| formula | system | method | remark | result |
|---|---|---|---|---|
| amorphous Zn2SiO4 | reaction Zn-O + CH3OH → Zn-OCH3 + H-O of one molecule with one Zn-O bond, at one 1.94 Å bond picked for a low transition state, with the attacked Zn bonded to 4 O, and the leaving O to 1 Si and 2 Zn at angles of 91° and 164° to the bond | PBE0-D3(BJ) on r2SCAN+rVV10 geometries | a learned potential made the glass; the attacked bond doesn't fully break | theoretical gap of the cell at Γ (at the transition state) 4.92 eV; theoretical gap of the cell at Γ (in the product) 4.93 eV |
| amorphous phase of GeSe2 | reaction Ge-Se + H2O → Ge-OH + H-Se of one molecule with one Ge-Se bond, at one 2.36 Å bond picked as typical, with the attacked Ge bonded to 4 Se, and the leaving Se to 2 Ge at an angle of 95° to the bond | PBE0-D3(BJ) on r2SCAN+rVV10 geometries | a learned potential made the glass | theoretical gap of the cell at Γ (before the molecule comes) 2.25 eV; theoretical gap of the cell at Γ (with the molecule beside it, before it reacts) 2.24 eV; theoretical gap of the cell at Γ (in the product) 2.44 eV |
| Si40O40N18C10H14 model of amorphous SiOCN with 11 at.% hydrogen | reaction Si-C + CH3OH → Si-OCH3 + H-C of one molecule with one Si-C bond, at one 1.88 Å bond picked as typical, with the attacked Si bonded to 2 O, 1 N and 1 C, and the leaving C to 2 H and 2 Si at angles of 106°, 106° and 129° to the bond | PBE0-D3(BJ) on r2SCAN+rVV10 geometries | the glass is a bond-switching model | theoretical gap of the cell at Γ (before the molecule comes) 6.04 eV; theoretical gap of the cell at Γ (with the molecule beside it, before it reacts) 6.18 eV; theoretical gap of the cell at Γ (at the transition state) 6.02 eV; theoretical gap of the cell at Γ (in the product) 6.00 eV |
| amorphous phase of WO3 | reaction W-O + NH3 → W-NH2 + H-O of one molecule with one W-O bond, at one 1.69 Å bond picked as typical, with the attacked W bonded to 6 O, and the leaving O to 1 W | PBE0-D3(BJ) on r2SCAN+rVV10 geometries | a learned potential made the glass; its cells are open ones, with large voids | theoretical gap of the cell at Γ (before the molecule comes) 4.34 eV; theoretical gap of the cell at Γ (with the molecule beside it, before it reacts) 4.43 eV |
| amorphous phase of Ta2O5 | reaction Ta-O + HCl → Ta-Cl + H-O of one molecule with one Ta-O bond, at one 2.01 Å bond picked for a low transition state, with the attacked Ta bonded to 5 O, and the leaving O to 3 Ta at angles of 100° and 141° to the bond | PBE0-D3(BJ) on r2SCAN+rVV10 geometries | a learned potential made the glass; the attacked bond doesn't fully break | theoretical gap of the cell at Γ (at the transition state) 5.35 eV; theoretical gap of the cell at Γ (in the product) 5.14 eV |
| amorphous Si44O66 (SiOₓ, x = 1.5) | reaction Si-O + H2 → Si-H + H-O of one molecule with one Si-O bond, at one 1.63 Å bond picked as typical, with the attacked Si bonded to 3 O and 1 Si, and the leaving O to 2 Si at an angle of 146° to the bond | PBE0-D3(BJ) on r2SCAN+rVV10 geometries | the glass is a bond-switching model | theoretical gap of the cell at Γ (before the molecule comes) 4.65 eV; theoretical gap of the cell at Γ (with the molecule beside it, before it reacts) 4.64 eV; theoretical gap of the cell at Γ (at the transition state) 4.52 eV; theoretical gap of the cell at Γ (in the product) 4.65 eV |
| hydrogenated amorphous silicon carbonitride (a-SiCN:H, 21 at.% H, Si46N32C26H28 cell) | reaction Si-C + HCl → Si-Cl + H-C of one molecule with one Si-C bond, at one 1.94 Å bond picked for a low transition state, with the attacked Si bonded to 2 N and 2 C, and the leaving C to 4 Si at angles of 85°, 91° and 134° to the bond | PBE0-D3(BJ) on r2SCAN+rVV10 geometries | the glass is a bond-switching model; this glass's gap and easiest reactions may be those of defects; the highest of 2 saddles; a higher saddle may lie on the way | theoretical gap of the cell at Γ (at the transition state) 3.24 eV |
| amorphous ZnSnO3 | reaction Zn-O + HCl → Zn-Cl + H-O of one molecule with one Zn-O bond, at one 2.1 Å bond picked as typical, with the attacked Zn bonded to 6 O, and the leaving O to 3 Zn and 1 Sn at angles of 89°, 107° and 148° to the bond | r2SCAN+rVV10 | a learned potential made the glass | theoretical gap of the cell at Γ (before the molecule comes) 1.22 eV |